Calculated properties

When an adlayer of atomic C on Mo/N-terminated β-Mo2N(001) (1.08 nm² cell) is calculated with RPBE//rev-vdW-DF2 (remark: not checked against measurements; the surface itself rearranges; may be far too high, as forms that rebuild the surface were set aside), the average formation energy per adsorbate at a coverage of 8.3 nm⁻², relative to gas-phase CH4 and H2 is 1.57 eV, the average formation energy per adsorbate at a coverage of 9.3 nm⁻², relative to gas-phase CH4 and H2 is 1.66 eV and the average formation energy per adsorbate at a coverage of 11.1 nm⁻², relative to gas-phase CH4 and H2 is 2.09 eV. We ran r2SCAN-D4//ωB97X-D3(BJ) on gaseous V(OMe)2 (name: dimethoxovanadium) (remark: not checked against measurements) and found that its VIE is 7.26 eV, its adiabatic ionization energy is 7.17 eV, its EA (vertical) is 0.10 eV, its electron affinity (adiabatic) is 0.13 eV and its vertical detachment energy of the anion is 0.13 eV. We ran r2SCAN+rVV10 on one CH4 molecule in a-C:H (36 at.% H, C96H54) (at the saddle point for passage through one cell's bottleneck, whose centre lies 1.65 Å from the closest atom of the undistorted glass network, closest approach 1.74 Å between H and H) (remark: the glass is a bond-switching model) and found that its net Bader charge on the molecule is -0.02 e, its maximum bond length in the molecule is 1.087 Å, its maximum atomic displacement of the glass is 0.41 Å and its glass strain energy is 0.63 eV. We ran scalar-relativistic r2SCAN on a two-atom system of uncharged Na and Sr in free space (best candidate found for the electronic ground state) and found that its HOMO level at 0.2 Å separation is -4.51 eV, its HOMO level at 0.25 Å separation is -3.61 eV, its HOMO level at 0.3 Å separation is -4.72 eV, its HOMO level at 0.35 Å separation is -4.10 eV, its HOMO level at 0.4 Å separation is -3.82 eV and its HOMO level at 0.45 Å separation is -3.58 eV.